First-principles data

Formula & System & Functional & Workfunction [eV] \\
\hline
Ni3Fe intermetallic & thin (111)-oriented layer, approximately 8 Å thick, with Pt on the outermost Ni sites & GGA-PBE & 5.35 \\